First-principles data

[rev-vdW-DF2] Pb3SnO4 [Pmm2]: V/N = 19.8 Å3/atom
[r²SCAN+rVV10] Al4RhRu3 [Im-3m, No. 229], copper substituting for rhodium, site fraction 1/4: near-Fermi-level density of states (DOS, window half-width ≈ 0.4 eV) = 0.595 states/eV per atom
[PBE] Ti2SiGe [P-6m2]: average v_F = 3.113 10⁵ m/s
[PET-OMat-S (machine-learned potential)] AlNiPdMn [P4mm, No. 99]: formation energy per atom = -0.45 eV per atom
[PET-OMat-S (machine-learned potential)] (010)-oriented Ta2O5 surface [Cmmm, No. 65], 19.5 Å thin film: surface energy = 0.62 J m-2
[LDA] SbTaO4 [Pnna, No. 52] (remark: doubtful: it includes the strain energy of another functional's geometry): formation energy per atom = -2.58 eV per atom
[PBEsol] ZnMn2Te3 [P-3m1, No. 164], neutral zinc vacancy defect, cell size N_atoms = 24: average outward movement of the atoms coordinating the defect site = 0.038 Å, largest host-atom relaxation distance = 0.043 Å
[PET-OMat-S (machine-learned potential)] NiPdGeSi [P2_1/m, No. 11]: V/N = 14.5 Å3/atom
[PBEsol] Sc3Li [Pm-3m, No. 221] (remark: doubtful): near-Fermi-level density of states (DOS, window half-width ≈ 0.4 eV) = 1.849 states/eV per atom
[AM05] NbTiSr2O6 [I4/m, No. 87], lanthanum substituting for strontium, site fraction 1/6 (remark: doubtful: it includes the strain energy of another functional's geometry): substitution energy E_sub = -0.01 eV
[r2SCAN] (10-10)-oriented AgHF2 surface [R-3m, No. 166], 7.8 Å thin film: electron affinity = 5.88 eV
[HSE06@PBE] α-SnSe [Pnma]: calculated E_g^dir = 1.115 eV; vs experimental value: smallest direct gap = 1.3 eV